Computed values

With r²SCAN+rVV10, we obtain for C6H16Cl4CoN2 [C2/c, #15] a 2p orbital population per N atom (occupied states) of 3.5, a centroid of the occupied N 2p PDOS (E_VBM = 0) of -8.54 eV, a 1s orbital population per H atom (occupied states) of 0.6, a centroid of the occupied H 1s PDOS (E_VBM = 0) of -6.25 eV, a 3d orbital population per Co atom (occupied states) of 7.3 and a centroid of the occupied Co 3d PDOS (E_VBM = 0) of -2.08 eV.

Calculations on C2H7NaO4S2 [Pna21, #33] with r²SCAN+rVV10 yield a 1s orbital population per H atom (occupied states) of 0.6, a centroid of the occupied H 1s PDOS (E_VBM = 0) of -5.58 eV, a 2p orbital population per C atom (occupied states) of 3.1, a centroid of the occupied C 2p PDOS (E_VBM = 0) of -5.00 eV, a 2p orbital population per O atom (occupied states) of 4.9 and a centroid of the occupied O 2p PDOS (E_VBM = 0) of -3.34 eV.